DFT results

At the ωB97X-D3(BJ) level, the activated complex through which Ti(CH3)Cl3 and Al(C2H5)3 exchange ligands in the gas phase to form Ti(C2H5)Cl3 and Al(C2H5)2(CH3) (step 2 of the 2-step path with 2S+1 = 1) shows a distance between the Ti and C atoms whose bond is broken in the reaction of 3.09 angstrom, a Ti-C Mayer bond order (bond broken by the reaction) of 0.12, a distance between the Al and C atoms whose bond is broken in the reaction of 2.67 angstrom, an Al-C Mayer bond order (bond broken by the reaction) of 0.07, a r_Ti–C (bond formed during the reaction) of 2.06 angstrom and a bond order (Mayer) of the Ti–C bond formed on going from reactants to products of 1.06.